DFT results

At the DFT (PBEsol) level, the (110) surface of HfZrC2 (space group P4/mmm) (4.7 Å film) (remark: doubtful) shows an electronic DOS in a window of about ±0.2 eV centered on the Fermi energy of 0.081 states/eV per atom.
At the PBE+D3(BJ) level, a free-standing 2D crystal of monoclinic YCBr (space group C2/m, no. 12) (2 monolayers) shows an electronic DOS in a window of about ±0.2 eV centered on the Fermi energy of 0.267 states/eV per atom.
According to DFT (LDA), a slab model of the (110) surface of indium monotelluride (InTe) (approx. thickness 13 Å, Ga instead of the outermost In) has an electronic DOS in a window of about ±0.2 eV centered on the Fermi energy of 0.464 states/eV per atom.
According to DFT (PBEsol), a (101̄0)-oriented surface of hexagonal cobalt(II) telluride (CoTe) (space group P6₃/mmc, no. 194) (10.0 Å slab) has an electronic DOS in a window of about ±0.2 eV centered on the Fermi energy of 0.888 states/eV per atom.
At the RPBE level, a slab model of the (112̄0) surface of WTiC₂ (thickness ≈ 8 Å, indexed as {110} in the underlying cubic cell) shows an electronic DOS in a window of about ±0.2 eV centered on the Fermi energy of 0.506 states/eV per atom.
At the vdW-DF-cx level, a sheet of LuVS6 (space group Pm) (1 layer) shows an electronic DOS in a window of about ±0.2 eV centered on the Fermi energy of 0.277 states/eV per atom.
At the DFT (PBE) level, a (010)-oriented surface of monoclinic IrNiGe₂ (space group P2₁/m, no. 11) (7.2 Å slab) shows an electronic DOS in a window of about ±0.2 eV centered on the Fermi energy of 0.559 states/eV per atom.
At the DFT (PBE) level, hcp elemental silver shows an electronic DOS in a window of about ±0.2 eV centered on the Fermi energy of 0.293 states/eV per atom.
According to WC+SOC, a (001)-oriented surface of tetragonal indium (In) (space group I4/mmm, no. 139) (9.1 Å slab) (remark: doubtful: the k-mesh, or the interpolation on it, may be too coarse) has an electronic DOS in a window of about ±0.2 eV centered on the Fermi energy of 0.544 states/eV per atom.
At the DFT (PBEsol) level, a slab model of the (001) surface of molybdenum disilicide (MoSi₂) (film thickness ~8 Å) (remark: doubtful) shows an electronic DOS in a window of about ±0.2 eV centered on the Fermi energy of 0.484 states/eV per atom.
According to WC, tetragonal LiFeP (space group P4/nmm, no. 129) has an electronic DOS in a window of about ±0.2 eV centered on the Fermi energy of 0.512 states/eV per atom.
According to DFT (PBEsol), a (101̄0)-oriented surface of hexagonal ScAgGe (space group P6̄2m, no. 189) (9.8 Å slab) has an electronic DOS in a window of about ±0.2 eV centered on the Fermi energy of 0.609 states/eV per atom.
According to PBE+D3, a (112̄0)-oriented surface of hexagonal CuBi (space group P6₃/mmc, no. 194) (6.5 Å slab) has an electronic DOS in a window of about ±0.2 eV centered on the Fermi energy of 0.557 states/eV per atom.
At the DFT (LDA) level, a (11-20) film of TaN (about 7 Å thick, with V for the outermost Ta) shows an electronic DOS in a window of about ±0.2 eV centered on the Fermi energy of 0.638 states/eV per atom, a DOS spin polarization near EF of 11.12 % and a maximum site-projected spin moment of 0.978 μ_B.
According to DFT (r2SCAN), the (010) surface of IrPtGe2 (space group Pmn21) (11.0 Å film) has an electronic DOS in a window of about ±0.2 eV centered on the Fermi energy of 0.461 states/eV per atom.
According to DFT (PBE), a (100)-oriented surface of tetragonal K₃PtO₂ (space group P4₂/mnm, no. 136) (12.5 Å slab) has an electronic DOS in a window of about ±0.2 eV centered on the Fermi energy of 1.470 states/eV per atom.